Simulation summary

MgRa₂Br₆ [P2₁/c]
functional: r²SCAN+rVV10
mean atomic volume: 33.5 Å^3/atom